compound; symmetry; theory; result
TlCdInI2Br4; #5; MACE-MPA-0 (machine-learned potential); "GH 5.31 GPa; Hill Young's modulus EH 14.13 GPa; ω_max(Γ) of the simulation cell 161.9 cm^-1; formation energy referenced to the P312 phases of TlCdInBr6 and TlCdInI6 -3.580 meV per atom; Poisson's ratio (Voigt–Reuss–Hill average) 0.331; polycrystalline longitudinal sound velocity 2.109 km/s"
Sc2S3; #71; r²SCAN; "GH 41.10 GPa; Hill Young's modulus EH 101.7 GPa; Poisson's ratio (Voigt–Reuss–Hill average) 0.237; polycrystalline longitudinal sound velocity 6.460 km/s; transverse wave speed cT in a polycrystalline solid 3.792 km/s"